Calculated properties

Calculations on Tl3CeF7 (Cm) with r²SCAN yield an average Bader charge of Tl of 0.89 e, an average Bader charge of Ce of 2.62 e and an average Bader charge of F of -0.76 e.

With r²SCAN+rVV10, we obtain for C$_{13}$H$_{11}$ClO$_{3}$S (P$\bar{1}$) a S 3p PDOS per atom integrated over occupied states of 1.5, a mean energy of the filled sulfur 3p states measured from the valence band edge of -7.30 eV, a Cl 3p PDOS per atom integrated over occupied states of 5.1 and a mean energy of the filled chlorine 3p states measured from the valence band edge of -2.98 eV.

Calculations on YCl$_{2}$ (yttrium dichloride) (R3m) with r²SCAN+rVV10 yield a volume magnetization μ$_{0M}$ of 0.15 T.

Calculations on Y2Fe12Co5 (R-3m) with r²SCAN yield a magnetic moment per atom of 2.08 Bohr magnetons per atom.

Calculations on Zr$_{2}$Ni$_{2}$In (Cmmm) with r²SCAN yield a N(E$_{F}$) of 0.63 per eV per atom.

With r²SCAN, we obtain for Pd$_{3}$ScS$_{4}$ (Pm$\bar{3}$n) an atomic volume of 17.9 Å³/atom.

With r²SCAN, we obtain for Sc$_{2}$ZrZn$_{8}$ (Immm) a CIELAB lightness of 78, a CIELAB a* of 0.00, a color parameter b* of 3 and a C*$_{ab}$ of 3.

Calculations on Ca$_{3}$Mg$_{3}$In$_{2}$ (P$\bar{6}$2m) with r²SCAN yield a Mg quadrupolar coupling constant C$_{Q}$ (absolute value) of 7.95 MHz, a highest zero-field quadrupole resonance frequency of the Mg nuclei of 2.35 MHz, a V$_{zz}$(In) of 4.96 ×10²¹ V/m², a η$_{Q}$(In) of 0.00, an In quadrupolar coupling constant C$_{Q}$ (absolute value) of 92.6 MHz and a highest zero-field quadrupole resonance frequency of the In nuclei of 15.4 MHz.

Calculations on LaSc$_{5}$Ru$_{6}$ (Immm) with r²SCAN yield a Sc–Ru nearest-neighbor distance of 2.70 Å and a La–Ru nearest-neighbor distance of 2.81 Å.

Calculations on Cs$_{6}$AuH$_{3}$Br$_{2}$ (C2/m) with r²SCAN+rVV10 yield an atomic volume of 38.5 Å³/atom.

Calculations on BaLaAgTe$_{2}$S (Cmcm) with r²SCAN+rVV10 yield a mean energy of the filled lanthanum 4f states measured from the valence band edge of -1.17 eV, a Te 5s PDOS per atom integrated over occupied states of 1.8, a mean energy of the filled tellurium 5s states measured from the valence band edge of -10.12 eV, a Te 5p PDOS per atom integrated over occupied states of 4.9, a mean energy of the filled tellurium 5p states measured from the valence band edge of -1.63 eV and a S 3p PDOS per atom integrated over occupied states of 5.0.

With r²SCAN+rVV10, we obtain for AgTlAt$_{2}$ (I4/mcm) an atomic volume of 35.0 Å³/atom.

With r²SCAN+rVV10, we obtain for CoTiTe2 (Cmce) a Co 3d PDOS per atom integrated over occupied states of 7.9, a normalized first moment of the occupied Co 3d projected density of states about E$_{F}$ of -2.26 eV, a Ti 3d PDOS per atom integrated over occupied states of 3.0, a normalized first moment of the occupied Ti 3d projected density of states about E$_{F}$ of -2.17 eV, a Te 5s PDOS per atom integrated over occupied states of 1.8 and a normalized first moment of the occupied Te 5s projected density of states about E$_{F}$ of -11.80 eV.

With r²SCAN, we obtain for Mg$_{2}$Ru$_{2}$Ge (P4/mbm) a reflectance (λ = 450 nm) of 39 %, a reflectance (λ = 550 nm) of 54 %, a reflectance (λ = 633 nm) of 57 % and a reflectance (λ = 650 nm) of 57 %.

Calculations on NiRh6Pd (C2/m) with r²SCAN yield a volume magnetization μ$_{0M}$ of 0.30 T and a spin polarization at E$_{F}$ of -14 %.

Calculations on CaRh$_{2}$SiP (I4mm) with r²SCAN yield an unscreened Drude ħω_p of 3.73 eV, a smallest principal value of unscreened ħω_p of 3.59 eV, a lowest-energy plasmon of 16.22 eV, a localised surface plasmon Q factor (−ε$_{1}$/ε$_{2}$) for 633 nm light of 0.05, a solar absorptivity of the opaque material of 47 % and a T$_{vis}$ of a 10 nm film of 31 %.

Calculations on Ta$_{2}$Al$_{3}$ (C2/m) with r²SCAN yield an interband part of Im ε(ω) at a photon energy of 0.5 eV of 26, an interband part of Im ε(ω) at a photon energy of 0.75 eV of 27, an interband part of Im ε(ω) at a photon energy of 1 eV of 27, an interband part of Im ε(ω) at a photon energy of 1.25 eV of 29, an interband part of Im ε(ω) at a photon energy of 1.5 eV of 29 and an interband part of Im ε(ω) at a photon energy of 2 eV of 22.

With r²SCAN+rVV10, we obtain for Cs$_{2}$AcPuS$_{4}$ (P2/m) a magnetic moment per atom of 0.62 Bohr magnetons per atom.

Calculations on MnPd3O6 (Cmmm) with r²SCAN+U yield a hole effective mass along a of 1.6 m0, an effective hole mass along the crystallographic c axis of 1.8 m0 and a m$_{h}$* (∥ b) of 13 m0.

With r²SCAN, we obtain for Li7RhO6 (R3) a volume magnetization μ$_{0M}$ of 0.19 T and a spin polarization at E$_{F}$ of -100 %.

With r²SCAN+rVV10, we obtain for Tl2Ge2S5 (C2/c) a Ge–S nearest-neighbor distance of 2.14 Å and a Tl–S nearest-neighbor distance of 3.02 Å.

With r²SCAN, we obtain for La$_{2}$Pt$_{6}$Si (C2/m) an unscreened Drude ħω_p of 3.70 eV, a smallest principal value of unscreened ħω_p of 3.27 eV, a lowest-energy plasmon of 12.73 eV, a localised surface plasmon Q factor (−ε$_{1}$/ε$_{2}$) for 633 nm light of 0.06, a solar absorptivity of the opaque material of 44 % and a T$_{vis}$ of a 10 nm film of 22 %.

With r²SCAN+U, we obtain for LiMnAlO$_{4}$ (Imma) a ΔH$_{f}$ of -2.58 eV/atom.

Calculations on AgSnIrS3 (Cmcm) with r²SCAN yield an atomic volume of 21.1 Å³/atom.